Calculated properties

Ge(100)-(2×1), with one H on each dimer atom, BCl3 adsorbed, 1.28 nm² cell
functional: r2SCAN+rVV10
minimum B(molecule)–H(surface) distance: 1.44 Å
Δd$_{max}$(B–Cl)/d$_0$ upon adsorption: 4 %